At the r²SCAN level, an In atom (bonded to 6 O; 3.75 Å from the defect) at interstitial H (charge +1; as a hydroxyl; nearest metals Zn at 2.5 Å, Zn at 2.5 Å, In at 2.7 Å, In at 2.7 Å and In at 2.8 Å) in amorphous InZnO_x (In/Zn = 5/1) (remark: such values missed their lab check, which had only other elements; a learned potential made the glass) shows an indium-115 quadrupolar coupling C_Q of 162 MHz and an electric field gradient asymmetry parameter of 0.28.
According to HSE06, Ga substituting for As near the interface of Al2O3 with As-terminated GaAs(001) (6.5 Å into the GaAs from interface 2, the lower As-terminated (001) face of GaAs against Al2O3, at a site bonded to 4 Ga) (remark: one site in one model) has a net spin moment, q = +1 of 1 μ_B, a closest-neighbor bond length of the Ga atom, to another Ga, charge state +1 of 2.417 Å, a partial charge of the gallium atom from intrinsic atomic orbitals, charge state +1 of -0.03 e and a Hirshfeld spin moment of the Ga atom carrying the most spin, charge state +1 of 0.21 μ_B.
At the RPBE//rev-vdW-DF2 level, cyclo[CH2CH2CH2CHCH]* on Al/Ru-terminated RuAl(110) (remark: the same calculation in rev-vdW-DF2 missed its lab check) shows a binding energy to the surface (negative if bound) of -0.28 eV and a formation energy relative to CH4(g) and H2(g) of 5.09 eV.
At the RPBE//rev-vdW-DF2 level, loss of the cyclic C(CH2)CHCHCHCH ligand from adsorbed Ir(cyclo-C(CH2)CHCHCHCH) to the Ir(100) surface, leaving Ir* (remark: an adsorbate's ring lies on the surface, and has nearly left its metal) shows an activation energy from the adsorbed reactant of 1.56 eV.
At the LDA level, Ruddlesden-Popper Ca4Hf3O10 ((001) film at +2% biaxial strain, space group P21/c, the ideal Ruddlesden-Popper cell's axes a ≤ b) (remark: the same calculation in PBEsol on the r2SCAN+rVV10 structure missed its lab check; the Ruddlesden-Popper cell can't hold tilts that may lower it) shows a high-frequency dielectric constant along a of 4.31, an ε^∞_bb of 4.31 and an optical dielectric constant along the c axis of 4.20.
At the r2SCAN+rVV10 on rev-vdW-DF2 geometries level, an ordered monolayer of the thiol C6H6S (R-SH → RS* + H*, R = phenyl, H* on a surface anion) on clean rutile GeO2(110) (coverage 2.8 molecules nm⁻², 1 per surface cell) (remark: not checked against measurements; sensitive to the slab's thickness) shows a per-molecule reaction energy ΔEr (from the uncoated surface and gaseous reactant, ΔEr < 0 favorable) of -1.93 eV.
According to HSE06 ΔSCF on r2SCAN geometries, an O atom (of a hydroxyl; neighbours Zn at 2.07 Å (which has 5 O), Zn at 2.07 Å (5 O), Zn at 2.11 Å (4 O); H at 0.969 Å; 0.97 Å from the defect) at interstitial H (charge -1; as a hydroxyl; nearest metals Zn at 2.4 Å, Zn at 2.5 Å, Zn at 2.6 Å, Zn at 2.6 Å and Zn at 2.8 Å) in amorphous GaZnO_x (Ga/Zn = 1/5) (remark: a learned potential made the glass; it may ionize in a larger cell; metals trap two of the electrons, and in HSE06 such forms are almost never as stable as charge +1; includes a lasting rearrangement of the glass; without the cell's charged background, about 0.2 eV higher per unit of positive charge) has an O 1s core-level binding energy shift relative to the O average in the defect-free film of 1.08 eV.
According to PBEsol, the band of the symmetric Zn-O stretch of O bonded to Al and two Zn (one mode per cell) at the reacting site after the step AlMe2* → AlMe* + Me* (earlier: AlMe3 monomer dissociates at its bond to Me) on adsorbate-free amorphous InGaZnO4 (1.2 nm² surface cell) (remark: not checked against measurements; one small patch, and a learned potential made the glass; the product may have lower forms; less sure, as it couples to atoms that were held; rough, from few k-points) has an IIR per cell (in-plane, x + y) of 22 km/mol.
According to HSE06//r2SCAN+rVV10, the reaction H2S(g) → S(surface) + H2(g) on originally adsorbate-free Si(100) with buckled dimer rows in p(2×2) order, with 1.7 S nm⁻² added by adsorption (1.18 nm² supercell) (remark: r2SCAN+rVV10 missed its lab check on metals) has an average reaction energy from zero to this coverage of -1.50 eV.
According to binary-encounter-Bethe (BEB) theory on Hartree-Fock orbitals with an ωB97M-V threshold, gaseous SnH(SiH3) (name: hydrido(silyl)tin) (remark: this method missed its lab check) has a peak total electron-impact ionisation cross-section of 9.97 Å².
At the HSE06 ΔSCF on r2SCAN+rVV10 geometries level, a C atom (in CHO2; bonded to H and 2 O) of reacted HCOOH (split into CHO2 (on In) and H (on O)) on fluorinated bixbyite In2O3(111) slab with 3.4 bridge-site F atoms per nm² of surface (surface concentration Γ = 0.56 nm⁻²) (remark: not checked against measurements; other products may be lower; less sure, as electrons probably drifted into a level that the hole pulls down) shows a C 1s XPS peak shift on the binding-energy scale (zero at C bonded to H and 2 O in gas-phase HCOOH) of -1.35 eV.
According to RPBE//r2SCAN+rVV10, the etch step *OH + *OH → *O + H2O(g) (H2O forming from OH and a neighbouring OH; once the site has reacted with 2 HCl) on bare tetragonal SrTiO3(001), TiO2-ended (1.21 nm² cell) (remark: not checked against measurements; a better way to the gas may need less) has a desorption energy of the volatile product of 0.40 eV.
According to LAK on r2SCAN geometries, a Ga atom (bonded to 5 O; 2.62 Å from the defect) at interstitial H (charge +1; as a hydroxyl; nearest metals Ga at 2.4 Å, Ga at 2.5 Å, Ga at 2.6 Å, Ga at 3.0 Å and Ga at 3.4 Å) in amorphous InGaO_x (In/Ga = 1/5) (remark: such values missed their lab check; a learned potential made the glass) has a ⁷¹Ga C_Q of 12.2 MHz.
According to r²SCAN, Bi segregated to the coincidence interface between Cu(001) and TiN(001) (solute at its lowest-energy site, one per 0.83 nm², with TiN strained 1.5% and 1.5% to fit a 13:9 surface-cell match at 33.7° rotation) (remark: an idealized interface, with no sites tried inside the TiN) has a nearest Cu neighbor distance of the Bi solute of 2.67 Å, a Q_Bader(Bi solute) of 0.18 e and a Voronoi volume of the Bi solute of 15.7 Å3.
At the detailed balance with unit sticking on rev-vdW-DF2 level, AlI3 adsorbed on the Al-terminated NiAl(100) surface (remark: this method missed its lab check on binding energies; some starts fell apart, so it may be short-lived) shows a log10 k_des (s⁻¹) at 200 °C of -16.1, a log10 k_des (s⁻¹) at 300 °C of -10.5 and a log10 k_des (s⁻¹) at 400 °C of -6.6.
At the HISS + one-dimensional multiphonon theory with HSE06 coupling level, N substituting for O (N_O) in ferroelectric orthorhombic hafnium oxide (O site in a shell of 4 Hf, mean radius 2.18 Å, charge states +5 and +4 with net moments of 0 μB and 1 μB respectively, the +5 state being metastable) (remark: it has rearranged away from the named sites; one charge is never the lowest (negative U); an unsure charge correction; a lower structure may be missing; the repulsion is overstated; such values missed their lab check badly, and real capture can be far faster) shows a σp (direct multiphonon, 300 K, q = +4) of 2.2e-23 cm².
According to RPBE//rev-vdW-DF2, the elementary step CH3CH2OH* → CH2CH2OH* + H* on CO-covered Ru(0001) with 9.8 preadsorbed CO per nm² (supercell area of 1.02 nm²) (remark: any barrier to entering the layer is left out) has a transition-state energy referenced to the vapor-phase reactant of 1.87 eV.
According to r²SCAN, the recoil ejection of H from the surface of surface obtained by adding 4.7 HF units per nm² to clean Ge(100) with p(2×2) dimer buckling (outward normal impulse on the hydrogen atom, bound to 1 surface germanium atom and recessed 0.16 Å from the highest atom, 1.28 nm² simulation cell at 0 K) (remark: on a coarse k-mesh that may miss the band edges) has a calculated VBM–CBM gap of the slab before the recoil kick of 1.62 eV.
According to RPBE//rev-vdW-DF2, splitting of CH3C(O)2CC(O)O* into co-products CH3C(O)O* and CC(O)O* on the (100) face of rhodium has an activation energy from the adsorbed reactant of 0.60 eV.
According to rev-vdW-DF2, a bilayer of GaSe-type GaInS2 (S-In-Ga-S from the bottom) on PtSe2 midway between AbC AccA and AbC BaaB stacking (sites labeled bottom to top, uppercase for anions and lowercase for cations, strained to the same lattice parameter) (remark: not checked against measurements) has an electrostatic potential jump from the vacuum below to the vacuum above of 359.4 mV.
At the r²SCAN level, vacancy-mediated Ge diffusion in MoC (molybdenum monocarbide) in #187 (on the Mo sublattice, in a pair with one Mo vacancy) (remark: this method missed its lab check) shows an activation energy for diffusion with a frozen-in vacancy concentration of 1.98 eV.
According to RPBE on rescaled r2SCAN geometries, F bound to the C vacancy in Ta2AlC in #194 (F at C vacancy, 3 Ta and 3 Al neighbours, vacancy formation included, F2 gas and elemental C references) (remark: not checked against measurements; a site further from the vacancy may bind it more) has an E_sol (no ZPE) of 1.16 eV and a solution energy including r2SCAN zero-point energy of 1.20 eV.
According to optB88-vdW//rev-vdW-DF2, the decomposition of Al(CH3)3* to Al(CH3)2* + CH3* on Br-covered Al/Sc-terminated Al3Sc(111) at 7.7 Br/nm² (supercell area of 1.16 nm²) (remark: the same calculation in rev-vdW-DF2 missed its lab check on clean surfaces' barriers; it binds differently on the clean surface) has an ETS(covered) − ETS(clean), both relative to the gas phase of 2.06 eV.
At the HSE06 on r2SCAN geometries level, O on C's site at the Si core of the Frank partial of vacancy type in SiC in P63mc (4H polytype, Burgers vector 1/4[0001], line along ⟨11-20⟩, fault plane (0001), lowest core structure found, one defect per 12.3 Å of line) (remark: the same calculation in r2SCAN missed its lab check in Si) shows a defect–dislocation interaction energy, attraction counted as positive, Fermi energy 0.59 eV above the valence band edge of 0.78 eV and a defect–dislocation interaction energy, attraction counted as positive, Fermi energy 2.27 eV above the valence band edge of 2.74 eV.
At the HSE06 level, Na substituting for Al (Na_Al) in sapphire (alumina) (charge 0, spin 1, about C1 symmetry, nucleus: O with 4 Al at 1.87 to 2.04 Å, 2.17 Å from the atom with the most spin) shows a smallest-magnitude principal value of the ¹⁷O hyperfine tensor of -1.97 MHz, a principal component of A(¹⁷O) with the second-largest magnitude of -2.10 MHz, a largest-magnitude principal value of the ¹⁷O hyperfine tensor of -78.0 MHz and a core spin-polarisation contribution to A_iso(¹⁷O) of 21.1 MHz.
According to HSE06 ΔSCF on r2SCAN+rVV10 geometries, a C atom (in C12H9Co2O6; bonded to O and Co, and to N of the surface; one of 2 alike) of reacted dicobalt hexacarbonyl tert-butylacetylene (split into C12H9Co2O6 (on N and Si) and H (on N)) on clean β-Si3N4(0001) surface (surface concentration Γ = 0.67 nm⁻²) (remark: not checked against measurements; the surface is metastable, as it has a lower form; other products may be lower; less sure, as electrons probably drifted into a level that the hole pulls down) has a core-level C 1s binding-energy shift (relative to C bonded to O and Co in gaseous CCTBA, a mean over 6 such atoms) of -0.95 eV.
According to PBEsol, Mg at the Ir(111)/bcc Ta(110) coincidence interface (one solute atom per 0.77 nm², with Ta strained 0.8% and -1.3% to fit a 6:5 surface-cell match at 19.5° rotation) (remark: not checked against measurements; an idealized interface, with no sites tried inside the Ta) has an impurity segregation energy from substitutional solution in bulk iridium, energetically most favourable site (negative if bound) of -0.12 eV.
According to r2SCAN+rVV10, the reaction Ga-O-H* + GaMe3 → Ga-O-GaMe2* + CH4 (next cycle's ligand exchange; following O-H* + GaMe3 → O-GaMe2* + CH4 and then O-GaMe2* + H2O → O-GaMe(OH)* + CH4 and then O-GaMe(OH)* + H2O → O-Ga(OH)2* + CH4; the grafted Ga is bonded to one O and one OH of the surface) on OH-terminated α-cristobalite SiO2(101) with 4.9 OH nm⁻² as single silanols (cell area 1.63 nm²) (remark: the starting surface has a lower form) has a calculated thin-slab band gap with surface states for the product surface after any gaseous product has desorbed of 5.17 eV.
At the ωB97X-D3(BJ) level, the gas-phase abstraction Rh(EtCp)(CO)2 + O → Rh(cyclo[C(CH2CH2)CHCHCHCH])(CO)2 + OH shows an entropy change of the reaction at 298 K and 1 bar of 32.3 J/(mol K) and a ZPE correction to ΔH_rxn of -17.9 kJ/mol.
According to PBEsol, non-crystalline Co35Mo65 (melt-quenched, spin-polarised run started ferromagnetic) (remark: a learned potential made the glass) has a mean local moment magnitude of 0.01 μ_B and a peak magnitude of the atomic magnetic moments of 0.32 μ_B.
At the rev-vdW-DF2//r2SCAN+rVV10 level, SiMe3Cl adsorbed on hydroxylated monoclinic ZrO2(001), with 7.5 bridging OH per nm² (coverage 0.93 per nm², reacted: split into SiC3H9 (on O) and Cl (on Zr), 1 Si-Cl bond opened) (remark: not checked against measurements; other products may be lower) shows a reactive adsorption energy relative to the gas-phase molecule (negative = exothermic) of -1.02 eV.
According to transition-state theory on r2SCAN+rVV10, the reaction AsH* → As* + H* (decomposition of an adsorbed fragment; the group's H moves to a surface Ge atom that is two bonds from its site) bridging the two atoms of one dimer (Ge and Ge) on 2×1-reconstructed Si(001) surface with its top layer of Ge, otherwise clean (cell area 2.36 nm²) (remark: this method missed its lab check on barriers; the path was followed in a higher electronic state) has a log10 of the barrier-crossing rate constant (k in s⁻¹) at 400 °C of 6.1, a log10 of the barrier-crossing rate constant (k in s⁻¹) at 600 °C of 7.7, a log10 of the barrier-crossing rate constant (k in s⁻¹) at 800 °C of 8.8 and a log10 of the barrier-crossing rate constant (k in s⁻¹) at 1000 °C of 9.5.